Simulation summary

formula	space group	method	magnetic moment [μB/atom]
Mn₂LaSi	R3m	DFT-r2SCAN	0.00